HSE06+rVV10 on r2SCAN+rVV10 geometries run on Au single atom + V_Se(top) in free-standing 1T-HfSe2 monolayer (remark: the same calculation in r2SCAN+rVV10 missed its lab check) finished: energy of the penetration transition state referenced to the adatom on the pristine sheet = 0.69 eV
rev-vdW-DF2 on r2SCAN+rVV10 geometries run on single F atom on free-standing 1H-MoS2 (monolayer), O_S substitutional defect on the upper face (remark: barely checked against measurements) finished: deepest-site energy with respect to the adsorbed atom on the undefected layer = 0.00 eV